formula  space group  case  method  result
Ir₃Co intermetallic  #166  (11-20) surface, 5.4 Å thick  BEEF-vdW  average DOS within approximately ±0.2 eV of the Fermi level 1.395 states/eV per atom; spin polarization near E_F 0.20 %; largest single-site spin moment (m_max) 1.796 μ_B
MnNi3Ga2  P-3m1  (10-10) surface, 3.5 Å film  PBEsol+SOC  average DOS within approximately ±0.2 eV of the Fermi level 0.686 states/eV per atom; largest single-site spin moment (m_max) 3.502 μ_B; largest orbital moment magnitude on any atom 0.024 μ_B